Calculations on EuPd$_2$Pt$_2$Ag (Imm2) with r2SCAN yield a lowest optical phonon frequency at Γ (imaginary shown as negative) of 60.89 cm-1.

Calculations on CaYCuAg (F-43m) (on the lattice of CaYAuAg) with PBEsol yield a density of states within about 0.2 eV of the Fermi energy of 0.736 states/eV per atom, a ⟨v$_F$⟩ of 5.222 10⁵ m/s, a direction-averaged Drude plasma frequency of 5.295 eV and a direction-averaged resistivity scaling figure of merit (ρ$_{0λ}$) of 10.02 10⁻¹⁶ Ω m².

With PBEsol, we obtain for Ba$_2$YAg$_5$S$_6$ (C2/m) (+0.5% equibiaxial strain in (010)) (remark: without LO-TO splitting) a highest optical phonon frequency at Γ of 325 cm-1.

With r2SCAN, we obtain for IrCuPt4 (I422) (on the lattice of IrCuAl4) a density of states within about 0.2 eV of the Fermi energy of 1.081 states/eV per atom, a direction-averaged Drude plasma frequency of 3.572 eV, an in-plane Drude plasma frequency of 2.954 eV, a c-axis Drude plasma frequency of 4.564 eV, a direction-averaged resistivity scaling figure of merit (ρ$_{0λ}$) of 12.32 10⁻¹⁶ Ω m² and an in-plane ρ$_0$ × λ (⊥ c) of 17.45 10⁻¹⁶ Ω m².

Calculations on Cs$_2$Na$_3$LiSbAs (Pm) with r2SCAN yield an average electron effective mass of 0.17 m_0.

Calculations on zeta′-Au$_5$Sn (at 20 GPa) with HISS (remark: without LO-TO splitting) yield a highest optical phonon frequency at Γ of 181 cm-1.

Calculations on YNiAgZn (R3m) with LDA (remark: doubtful: it includes the strain energy of another functional's geometry) yield a formation enthalpy of -0.28 eV per atom.

With PBEsol, we obtain for Mo6RuNi (Pm-3) a Hill-averaged Poisson ratio of 0.379, a longitudinal wave velocity of the polycrystalline aggregate of 6.016 km/s, a polycrystalline transverse sound velocity of 2.659 km/s and a Debye temperature (elastic) of 365.9 K.

With HSE06, we obtain for NaLiCdO$_2$ (P3m1) (+1.5% equibiaxial strain in (11$\bar{2}$0)) a calculated minimum direct band gap of 2.382 eV.

Calculations on Nb$_2$Ti$_2$GeSi (P4mm) with r2SCAN yield a lowest optical phonon frequency at Γ (imaginary shown as negative) of 104.2 cm-1.

Calculations on IrCuAl$_2$ (P6$_3$mc) with r2SCAN yield a length of lattice vector a of 4.157 Å, a unit-cell parameter c of 7.764 Å, a density ρ of 8.854 g/cc and an average nearest-neighbour interatomic distance of 2.497 Å.

Calculations on Ti$_2$Zn (P6$_3$/mmc) with MACE-MPA-0 (machine-learned potential) yield a bulk modulus of 111 GPa.

With HSE12s, we obtain for L21 Fe$_2$MnGa (remark: not the ground state; doubtful) a lowest optical phonon frequency at Γ (imaginary shown as negative) of 133.0 cm-1.

Calculations on LiCd$_2$AlSe$_4$ (I$\bar{4}$) (at 8 GPa) with r2SCAN yield a relative change in volume ΔV/V$_0$ of -12.32 %.

Calculations on BaSbAs (P3m1) with r2SCAN yield a length of lattice vector a of 4.855 Å, a unit-cell parameter c of 4.822 Å, a density ρ of 5.636 g/cc and an average nearest-neighbour interatomic distance of 3.066 Å.

Calculations on Ti$_2$RhPtSi$_2$ (P$\bar{6}$m2) with LDA yield a volume of 13.8 Å3/atom.